{"compound": "Sr8Pd5Au", "space_group": "I-4", "method": "r2SCAN+SOC", "N(E) within ~0.4 eV of EF [states/eV per atom]": 0.464}
{"compound": "monoclinic Ta5HfC6", "space_group": "C2/m", "system": "neutral C vacancy defect (site 1 of 2), supercell size: 36 atoms", "method": "HISS", "N(E) within ~0.4 eV of EF [states/eV per atom]": 0.238}
{"compound": "NbSe", "space_group": "P-6m2", "method": "MS2", "N(E) within ~0.4 eV of EF [states/eV per atom]": 0.686}
{"compound": "monoclinic ScGe2", "space_group": "C2/c", "system": "Hf substituting for Sc, site fraction 1/10", "method": "GGA-PBEsol", "N(E) within ~0.4 eV of EF [states/eV per atom]": 0.372}